Calculated properties

orthorhombic WP, B_P, 1 in every 16 substituted by r²SCAN+D3(BJ) -> substitution energy 1.1 eV
(110)-oriented Mo2Pd3 surface [#139], 7.7 Å thick film by PBEsol -> E_surf 2.5 J m⁻²
RbICl [P-1], Ca substituting for Rb, 1 in 10 by HSE06 -> computed HOMO-LUMO gap 1.569 eV, net μ_spin per cell 1 Bohr magnetons, largest single-site spin moment (m_max) 0.379 Bohr magnetons
Zr2Ti3RuN6 [C2/m], (010) surface, 4.6 Å film by r²SCAN+D3(BJ) -> vacuum work function 3.2 eV